First-principles data

With transition-state theory on HSE06-D3(BJ)//r2SCAN+rVV10, we obtain for the reaction O-[C3H9Si]* + InCp → O-In* + [C3H9Si]C5H5 (InCp = (cyclopentadienyl)indium) at a full inhibitor layer of (dimethylamino)trimethylsilane (bound by SiMe3(NMe2) + H* → SiC3H9* + C2H7N; 2.5 per nm²) on a-HfO2 (6.7 OH/nm²) (1.19 nm² supercell, gas pressure 10 Pa) (remark: not checked against measurements; a higher saddle may lie on the way; from a constrained structure, not a true saddle; one patch of a glass that a learned potential made; with estimated vibrations) a log10 of the site-normalised net rate (s⁻¹) at 150 °C, parallel reactions not considered of -24.4, a log10 of the site-normalised net rate (s⁻¹) at 250 °C, parallel reactions not considered of -19.7 and a log10 of the site-normalised net rate (s⁻¹) at 350 °C, parallel reactions not considered of -16.5.